First-principles data

## TiN(111), with a full layer of NH in the places of the next N, reaction N-H* + GaMe3 → N-GaMe2* + CH4 (first ligand exchange), A = 0.93 nm² per surface cell
r2SCAN+rVV10 results
bond distance of the new Ga-N bond in the product state: 2.19 Å

## β-Si3N4(0001) surface with 6.0 NH2/nm² and 6.0 NH/nm², reaction N-GaEt2* + NH3 + NH3 → N-GaEt(NH2)* + C2H6 + NH3 (co-reactant's ligand exchange; following N-H* + GaEt3 → N-GaEt2* + C2H6; the grafted Ga is bonded to one N and one NH2 of the surface), in-plane supercell area of 1.50 nm²
r2SCAN+rVV10 results
remark: other bonds change too
final-state Ga–N bond length (new bond): 1.83 Å